MoPt4Ni3 [I4/mmm] / EAM (force field) (remark: without LO-TO splitting) / top zone-centre optical mode 230 cm⁻¹
tin(IV) nitride [Pnma] / MACE-MPA-0 (machine-learned potential) (remark: without LO-TO splitting) / top zone-centre optical mode 633 cm⁻¹
Ti₂Co₂Al [Immm] / SevenNet-0 (machine-learned potential) (remark: without LO-TO splitting) / top zone-centre optical mode 337 cm⁻¹
Ti₇Ni₆ [R3̄m] / GGA-PBEsol (remark: without LO-TO splitting) / top zone-centre optical mode 361 cm⁻¹
ScBi2Se4 [R-3m] / GFN1-xTB (tight binding) (remark: doubtful: it relaxed to a cell whose proportions differ from the given one's by over 8%; without LO-TO splitting) / top zone-centre optical mode 229 cm⁻¹
Nb₃Pt₂ [I4/mmm] / PET-MAD-S 1.6 (machine-learned potential) (remark: without LO-TO splitting) / top zone-centre optical mode 203 cm⁻¹
ordered Hf₀.₇₅Ti₀.₂₅Fe₂ [R3m] / PET-OMat-S (machine-learned potential) (remark: without LO-TO splitting) / top zone-centre optical mode 355 cm⁻¹
C₂₈H₂₀F₄N₆ [P2₁/m], under 1.5 GPa / PET-OMAD-S+D3(BJ) (machine-learned potential) (remark: without LO-TO splitting) / top zone-centre optical mode 3286 cm⁻¹